Q: What does DFT (r2SCAN) give for an O atom (bonded to 2 In and 2 Zn; 3.70 Å from the defect) at an O vacancy (charge 0; the missing O was bonded to 3 In; nearest metals In at 1.8 Å, In at 1.9 Å, In at 2.7 Å, Zn at 3.0 Å and Zn at 3.3 Å) in amorphous In-Zn oxide (In:Zn = 1:1) (remark: not checked against measurements; a learned potential made the glass; with the core hole its sign may differ)?
A: The ΔEB(O 1s, initial state) with respect to the pristine-film O average is 0.22 eV and the initial-state O 1s core-level binding energy shift relative to the same atom in the defect-free structure is -0.08 eV.

Task: estimate the transition-state theory on RPBE with r2SCAN+rVV10's prefactor result for a single Ru adatom on one layer of pseudomorphic Al on Ru(0001) (remark: not checked against measurements; the added element's arrangement is assumed).
Answer: site-to-site jump frequency per path along the easiest direction at 25 °C 7.5e+06 s⁻¹, site-to-site jump frequency per path along the easiest direction at 100 °C 1e+08 s⁻¹, site-to-site jump frequency per path along the easiest direction at 250 °C 1.9e+09 s⁻¹ and site-to-site jump frequency per path along the easiest direction at 400 °C 1e+10 s⁻¹

Q: What does LAK on r2SCAN geometries give for an O atom (bonded to 3 Ga; to 2 Ga without the defect; 3.02 Å from the defect) at an O vacancy holding one H (charge -1; as H on metal; the missing O was bonded to 3 Ga; nearest metals Ga at 1.7 Å, Ga at 1.9 Å, Ga at 2.3 Å, Ga at 3.4 Å and Ga at 3.6 Å) in amorphous Ga2O3 (remark: such values missed their lab check; a learned potential made the glass; metals trap two of the electrons, and in HSE06 such forms are almost never as stable as charge +1; the sign means little, as η is near 1)?
A: The nuclear quadrupole coupling constant C_Q of ¹⁷O is 4.94 MHz.

Task: estimate the RPBE on rescaled r2SCAN geometries result for a free-standing 0.61 nm thick (100) film of Al3Sc (Pm-3m) (3 atomic layers, both faces Al-terminated, with 6 N atoms/nm² adsorbed in an ordered layer on the top face, 300 K, current along [010]) (remark: not checked against measurements).
Answer: ballistic conductance per unit width 2.84 G₀/nm, ballistic conductance normalised to cross-sectional area 0.354 ×10¹⁵ S/m², ballistic G/A as a fraction of the bulk value 0.618, conductivity normalised by its bulk value at the same constant τ 0.360 and fraction of the adsorbate-free film's ballistic conductance along the same lattice direction 0.501

Q: What does optB88-vdW//rev-vdW-DF2 give for Al(CH3)2Cl* dissociation into Al(CH3)Cl* and CH3* on Mo(321) (remark: the same calculation in rev-vdW-DF2 missed its lab check; a lower path, on which other bonds change too, may exist; it probably has a faster way to split; further bonds break past the saddle)?
A: The ETS − EIS, with the adsorbed reactant as initial state is 0.33 eV and the transition-state energy relative to the gas-phase reactant is -2.31 eV.

Q: What does r2SCAN+rVV10 give for tetragonal (P42/nmc) Hf0.5Zr0.5O2:Sc with Sc at a cation-site fraction of 12.5% and compensating V_O at an O-site fraction of 3.12% (in-plane lattice fixed to the polar phase's (111) plane at -2% biaxial strain, most stable orientation of this phase, one Hf14Zr14Sc4O62 special quasirandom structure)?
A: The mean Bader net atomic charge on scandium is 2.11 e, the mean Bader net atomic charge on hafnium is 2.73 e, the mean Bader net atomic charge on zirconium is 2.69 e and the mean Bader net atomic charge on oxygen is -1.36 e.

Task: estimate the DFT (r2SCAN) result for NiAl (Pm-3m) (in uniaxial strain normal to (100), lateral lattice held) (remark: run without spin, though a magnetic state lies lower at the highest stress; past the first instability in r2SCAN).
Answer: stored elastic energy at 39% elongation 625.0 meV per atom, stored elastic energy at 42% elongation 696.9 meV per atom, stored elastic energy at 45% elongation 770.7 meV per atom, stored elastic energy at 48% elongation 845.9 meV per atom, stored elastic energy at 51% elongation 922.4 meV per atom and stored elastic energy at 54% elongation 999.9 meV per atom

Task: estimate the rev-vdW-DF2//r2SCAN+rVV10 result for the reaction SiH3CH3(g) → SiH2CH3* + H* (dissociative adsorption) at the two atoms of one dimer (bare Ge and bare Ge) on hydrogen-passivated (2×1) reconstruction of the silicon (001) surface, outside the reaction site (slab model with a 2.36 nm² lateral cell) (remark: r2SCAN+rVV10 missed its lab check on barriers).
Answer: activation energy with respect to the adsorbed reactant 0.63 eV, ΔETS with reactants at infinite separation as reference 0.21 eV, reverse activation energy 1.78 eV and effective energy barrier (largest climb from any state to any later state on the path) 0.63 eV

Q: What does HSE06 on r2SCAN+rVV10 geometries give for AbA/CaC/AbA/BcB-stacked 4-layer MoSe2 (stacking sequence read from the bottom up, capital letters denote anions) (remark: not checked against measurements)?
A: The share of the CBM partial charge density in layer 1 from the bottom is 16 %, the share of the CBM partial charge density in layer 2 from the bottom is 45 %, the share of the CBM partial charge density in layer 3 from the bottom is 31 % and the share of the CBM partial charge density in layer 4 from the bottom is 8 %.

Q: What does ωB97X-D3(BJ) give for gaseous W(iPr)Cl5 (name: pentachloro(isopropyl)tungsten)?
A: The widest angle at tungsten between two W–Cl bonds is 167 degrees.

Task: estimate the PBEsol at r2SCAN's lattice result for a complex of N substituting for O and Al substituting for Si (N_O–Al_Si) in α-quartz silica (charge 0, C1 symmetry, local vibrational mode: the only one, mainly a stretch of Si-N, in a phonon gap) (remark: its lab check passed, but had no case like this; may lie within the host's longitudinal optical band).
Answer: harmonic vibrational wavenumber 901 1/cm

Task: estimate the r2SCAN with HSE06 band edges result for Ti on Li's site in ferroelectric LiNbO3 (R3c) (remark: this method missed its lab check on levels).
Answer: ZPL energy for hole capture by the +2 charge state 3.88 eV, relaxation energy for hole capture in charge state +2 0.72 eV, average phonon energy for hole capture in charge state +2 79 meV, lower-bound estimate of the Huang–Rhys parameter S for hole trapping in charge state +2 9.1, classical activation energy for non-radiative capture of a hole by the defect with charge +2 3.43 eV and 300 K emission peak width (FWHM) for capture of a VBM hole by the +2 charge state 0.59 eV

Task: estimate the DFT (LDA) result for P21/c HfO2 with 6.25% of the cations replaced by Cd, charge-balanced by O vacancies at 3.12% site concentration (stress-free, Hf30Cd2O62 SQS supercell, one configuration) (remark: not checked against measurements).
Answer: average high-frequency dielectric constant ε∞ 4.92

Task: estimate the DFT (PBEsol) result for the Ga interstitial (Ga_i) in cubic indium oxide (most stable configuration on the diffusion path) (remark: a rival form or path lies close; not checked against measurements).
Answer: algebraically smallest eigenvalue of Pij, the elastic dipole tensor, in the +3 charge state with EF at the valence-band edge (positive if the crystal expands) 19.6 eV, P2 (principal elastic dipole components ordered P1 ≤ P2 ≤ P3, positive = expansive), q = +3, EF = E_VBM 22.3 eV and P_max(q = +3, EF = E_VBM), largest eigenvalue of the elastic dipole tensor (positive = expansion) 25.5 eV

Task: estimate the hybrid DFT (HSE06) result for interstitial H near the interface of pseudomorphic Si0.5Ge0.5 on Si(001) (depth 1.4 Å in Si0.5Ge0.5 from interface 1, 1 Ge + 1 Si neighbours for q = +1, 1 Si for q = -1) (remark: one site in one model; its depth differs with its charge; this method missed its lab check).
Answer: trap energy ET − EV for the +1/-1 transition, with respect to the Si0.5Ge0.5 valence band 0.21 eV, (+1/-1) charge transition level below the CBM of Si0.5Ge0.5 0.53 eV, energy of the +1/-1 charge transition level above the valence-band maximum of silicon 0.72 eV and depth of the (+1/-1) transition level below the Si conduction band edge 0.41 eV

Q: What does PBEsol on rescaled r2SCAN geometries give for O bound to the Rh vacancy in rhodium silicide (Pnma, #62) (O in 3-fold Si coordination) (remark: not checked against measurements)?
A: The binding energy of interstitial oxygen to the vacancy excluding ZPE (positive for attraction) is 2.97 eV and the vacancy trap binding energy for the oxygen interstitial (attraction positive, r2SCAN ZPVE included) is 2.96 eV.

Q: What does B3LYP-D4/C-PCM with no outer waters give for the uncharged aqueous species [PbF2(H2O)] (distorted trigonal pyramidal, singlet)?
A: The oxygen–hydrogen bond length for the most positive hydrogen is 0.972 Å, the zero-point energy correction is 67.5 kJ mol⁻¹ and the CN(Pb) is 3.

Task: estimate the HSE06 ΔSCF on r2SCAN geometries result for an O atom (neighbours Ga at 1.83 Å (which has 4 O), Ga at 1.83 Å (4 O), In at 2.28 Å (6 O)) in low-density a-InGaZnO4 model with ρ = 5.24 g·cm⁻³ (quenched, defect-free, sample ID 7) (remark: not checked against measurements; a learned potential made the glass).
Answer: O 1s core-level shift (CLS) from the mean O binding energy in the pristine film 0.12 eV

Task: estimate the binary-encounter-Bethe (BEB) theory on Hartree-Fock orbitals with an ωB97M-V threshold result for gaseous SbF3 (name: antimony trifluoride) (remark: not checked against measurements).
Answer: maximum total ionisation cross section by electron impact 5.97 Å² and electron energy at which the ionization cross section peaks 106 eV

Task: estimate the transition-state theory on r2SCAN+rVV10 result for the reaction [C2H5S]* + HfCl4 → Cl* + [C2H5S]HfCl3* at a full inhibitor layer of diethyl sulfide (bound by Et2S → C2H5S* + C2H5*; 2.7 per nm²) on bare W(110) slab (at a gas pressure of 10 Pa, in a 1.48 nm² simulation cell) (remark: not checked against measurements; an unconfirmed saddle; with estimated vibrations).
Answer: log10 of the frequency factor for reaction of the adsorbed molecule in s⁻¹ at 250 °C 11.8 and log10 of the forward rate constant from the adsorbed state (s⁻¹) at 250 °C 12.7

Q: What does r2SCAN-D4//ωB97X-D3(BJ) give for the F⁻ + CoOF⁺ ion-pair channel of gas-phase CoOF2 under electron impact (remark: not checked against measurements; a ground state's spin is unsure)?
A: The thermochemical threshold Eth(0 K) is 11.29 eV.

Q: What does DFT (r2SCAN) give for a complex of the H interstitial and Hf substituting for Al (H_i–Hf_Al) in alpha-alumina (charge -1, C1 but nearly C3 symmetry, local vibrational mode: the 3rd highest of 3)?
A: The harmonic vibrational wavenumber is 1188 1/cm.

Task: estimate the hybrid DFT (HSE06) result for the Cr interstitial (Cr_i) in silicon (charge +1, spin 5/2, about Td symmetry, nucleus: Cr with 10 Si at 2.47 to 2.76 Å, part of the defect and with the most spin) (remark: transition-metal guests' couplings missed their lab check; the orbital term is left out, and may be large).
Answer: smallest-magnitude principal HFCC Aii(⁵³Cr) 17.8 MHz, intermediate-magnitude principal HFCC Aii(⁵³Cr) 17.8 MHz, largest-magnitude principal value of the ⁵³Cr hyperfine tensor 17.8 MHz and core contribution to the hyperfine constant A_iso(⁵³Cr) 42.5 MHz

Q: What does optB88-vdW//rev-vdW-DF2 give for the reaction CN* → C* + N* on Al/Ir-terminated IrAl(110) (remark: not checked against measurements)?
A: The reaction energy with each species adsorbed separately is 1.17 eV.

Task: estimate the transition-state theory on rev-vdW-DF2//r2SCAN+rVV10 (no better than guessing on published processes) result for the initial uptake of RuO4 after the inhibitor C6H6 (100 Pa; a layer with a one-molecule gap in each cell wherever it stays) on bare Ru(0001) versus methylated amorphous SiO2 (a model of SiOCH), with 2.8 Si-CH3 and 1.4 OH per nm² (precursor at 10 Pa) (remark: this method missed its lab check on sticking probabilities; first steps on ideal surfaces, not a film's selectivity; one patch of a glass that a learned potential made; the slab may have a lower form; this approach missed its lab check on selectivity; uptake on Ru(0001) may be too high; uptake on SiOCH may be too low).
Answer: log10 of the relative uptake rate on Ru(0001) versus SiOCH at 150 °C 13.8

Q: What does transition-state theory on rev-vdW-DF2//r2SCAN+rVV10 give for the reaction Hf(MeCp)2Me2 → Hf(MeCp)2Me* + Me* (Hf(MeCp)2Me2 = dimethylbis(methylcyclopentadienyl)hafnium) on amorphous HfO2 with 6.7 OH per nm² (1.19 nm² cell, gas at 10 Pa) (remark: this method missed its lab check on sticking probabilities; a lower path may exist; crowded by its periodic images; one patch of a glass that a learned potential made; other bonds change too; with estimated vibrations)?
A: The log10 of the forward rate constant from the adsorbed state (s⁻¹) at 250 °C is -2.9.

Task: estimate the r2SCAN+rVV10 result for tetragonal (P42/nmc) ZrO2 with Ga on 6.25% of the cation sites and compensating vacancies on 1.56% of the O sites (clamped to the polar phase's (111) plane at -2% biaxial strain, in its own lowest orientation, one quasi-random Zr30Ga2O63 cell) (remark: this method missed its lab check).
Answer: mean strain-clamped static permittivity, electronic plus ionic 44.1, strain-clamped static relative permittivity normal to the film, c axis at about 55° to the normal 59.9, smallest principal static relative permittivity, strain-clamped 18.9, middle eigenvalue of the static dielectric tensor at fixed strain 36.3 and greatest principal value of the static relative permittivity tensor at zero strain change 77.0

Q: What does HSE06-D3(BJ)//r2SCAN+rVV10 give for the reaction Hf(NEtMe)4 → Hf(NEtMe)3* + NEtMe* (dissociative adsorption) on adsorbate-free monoclinic ZrO2(-111) (slab model with a 1.33 nm² lateral cell) (remark: r2SCAN+rVV10 missed its lab check on barriers; a lower path may exist; a more strongly bound state lies off this path; crowded by its periodic images)?
A: The activation energy with respect to the adsorbed reactant is 0.85 eV and the effective energy barrier (largest climb from any state to any later state on the path) is 0.85 eV.

Task: estimate the ωB97M-V//ωB97X-D3(BJ) result for gaseous SnO(OH) (name: hydroxooxotin).
Answer: O 2p contribution to the orbital from which the electron is removed in vertical ionisation 43 %, Sn 5s contribution to the orbital from which the electron is removed in vertical ionisation 30 %, Sn 5p contribution to the orbital from which the electron is removed in vertical ionisation 23 % and √⟨r²⟩ of the orbital emptied upon vertical ionization 1.8 Å

Task: estimate the r2SCAN+rVV10//rev-vdW-DF2 result for the surface step CH3NCH(ads) → CH2NCH(ads) + H(ads) on CsCl-structured RuSi(110) with mixed Ru/Si termination (remark: the same calculation in rev-vdW-DF2 missed its lab check).
Answer: ETS − EIS, with the adsorbed reactant as initial state 1.16 eV

Q: What does DFT (PBEsol) give for Pca2₁ Hf0.5Zr0.5O2 with 6.25% Al on cation sites, compensated by vacancies on 1.56% of O sites (uniform switching through the tetragonal structure, (111) film, ε_biax = 0%, one quasirandom Hf15Zr15Al2O63 cell) (remark: not checked against measurements; the tetragonal structure is distorted)?
A: The energy barrier to polarisation reversal, ΔEb is 47.9 meV per formula unit, the energy offset of the reversed-polarization state from the starting state, without dopant migration is 33.4 meV per formula unit and the Psp (half the switching charge along c) is 44.3 μC/cm².

Q: What does rev-vdW-DF2 give for the splitting of surface-bound H2O2 into 2 surface-bound OH fragments on the (111) face of rhodium already carrying 6.0 CH3C per square nanometer (slab area 1.01 × 10⁻¹⁴ cm² per cell)?
A: The r‡(O–O), breaking bond is 1.67 Å, the magnitude of the TS imaginary frequency with the slab atoms held fixed is 346 1/cm, the net atomic Bader charges summed over the adsorbate in the transition state is -0.25 e and the E_ZPE(TS) − E_ZPE(IS) is -0.04 eV.